| compound | system | theory | remark | rise of the departing fragment (at 184.87 fs) [Å] | rise of the departing fragment (at 247.78 fs) [Å] |
|---|---|---|---|---|---|
| fluorinated monoclinic HfO2(001), with 7.6 bridging F per nm² | recoil ejection of HfF from the surface, kick along the outward normal to the group HfF as a whole with ligands that it shared with its neighbours, which has 4 Hf-O, 1 Hf-F and 1 F-Hf bonds to the surface and whose Hf lies 1.13 Å below the highest atom, 1.06 nm² cell at 0 K, one trajectory after a recoil of 14.26 eV, the departing fragment being the kicked atoms with any ligands that hung on them, less any that have broken away | r2SCAN molecular dynamics | may be off, as the trajectory didn't conserve energy well | 3.52 | 4.01 |